1. interfacial F_i in Si$_{0.5}$Ge$_{0.5}$/Ge(001), 1.55×10¹⁴/cm²: DFT-r2SCAN (remark: the alloy is an ordered stand-in) dopant segregation energy (interface minus Ge bulk) -0.26 eV, E(solute at interface) − E(solute in bulk Si$_{0.5}$Ge$_{0.5}$) -0.11 eV, partitioning energy (bulk Si$_{0.5}$Ge$_{0.5}$ minus bulk Ge) -0.15 eV
2. Au/β-Ga$_2$O$_3$ junction, Au(001) on β-Ga$_2$O$_3$(100), with Si_Ga at the interface, 2.83×10¹⁴/cm²: DFT-HSE06 (remark: a lone dopant may differ; an idealized interface; the same calculation in r2SCAN failed its lab check on Si and Ge) segregation energy relative to bulk β-Ga$_2$O$_3$ -0.59 eV
3. indium replacing silicon at the interface between TiN(001) and Si(001), 0.67×10¹⁴/cm²: DFT-r2SCAN (remark: an idealized interface; this method failed its lab check) dopant segregation energy (interface minus Si bulk) -1.68 eV, n-type SBH modulation by the interfacial dopant, relative to the undoped contact 0.06 eV
4. hydrogen interstitial at the Ti$_5$Si$_3$(0001)/Si$_{0.5}$Ge$_{0.5}$(111) interface, 1.88×10¹⁴/cm²: DFT-r2SCAN (remark: the contact is strongly strained; an idealized interface; this method failed its lab check) E(solute at interface) − E(solute in bulk Si$_{0.5}$Ge$_{0.5}$) -1.54 eV, E(solute at interface) − E(solute in bulk Ti$_5$Si$_3$) 0.69 eV, dopant energy in bulk Ti$_5$Si$_3$ relative to bulk Si$_{0.5}$Ge$_{0.5}$ -2.23 eV
5. C in place of Ge or Si at the interface of Ge on Si(111), 1.95×10¹⁴ per cm²: DFT-HSE06 dopant segregation energy (interface minus Si bulk) -0.07 eV, dopant segregation energy (interface minus Ge bulk) -0.23 eV, E(impurity in Ge) − E(impurity in Si) 0.16 eV
6. substitutional Te on the N site at the Pt(311)/GaN(10-10) interface, 2.02×10¹⁴/cm²: DFT-HSE06 (remark: the reference site may not be converged; a lone dopant may differ; an idealized interface; the same calculation in r2SCAN failed its lab check on Si and Ge) E(solute at interface) − E(solute in bulk GaN) -5.70 eV
7. chlorine in an interstitial site at the interface of a NiSi$_2$(111) film on Si(111) with type-A orientation, 1.95×10¹⁴/cm²: DFT-HSE06 (remark: another sort of site lies lower; an idealized interface; the same calculation in r2SCAN failed its lab check) dopant segregation energy (interface minus Si bulk) -0.64 eV, E(solute at interface) − E(solute in bulk NiSi$_2$) -3.10 eV, partitioning energy (bulk NiSi$_2$ minus bulk Si) 2.46 eV, n-type SBH modulation by the interfacial dopant, relative to the undoped contact 0.01 eV
8. interfacial Br_i in Si$_{0.75}$Ge$_{0.25}$/Si(001), 1.69×10¹⁴/cm²: DFT-HSE06 (remark: the alloy is an ordered stand-in) dopant segregation energy (interface minus Si bulk) -0.14 eV, E(solute at interface) − E(solute in bulk Si$_{0.75}$Ge$_{0.25}$) 0.03 eV, partitioning energy (bulk Si$_{0.75}$Ge$_{0.25}$ minus bulk Si) -0.17 eV